Q: What does r²SCAN+rVV10 give for monoclinic Sr4Te3S (space group P2/c)?
A: The electron band mass is 0.38 m_e.

Task: estimate the HSE06 result for AcAgOS (space group P4/nmm).
Answer: calculated min. direct gap 2.19 eV, calculated E_gap with SO coupling 2.12 eV and calculated smallest direct gap including spin–orbit coupling (SOC) 2.12 eV